With r2SCAN, we obtain for intermetallic LaCu2Ga (space group R-3m, No. 166) a mean atomic volume of 19.5 Å³/atom.
With LDA, we obtain for intermetallic Ba2Ir2Zn (space group Immm, No. 71) a mean atomic volume of 23.4 Å³/atom.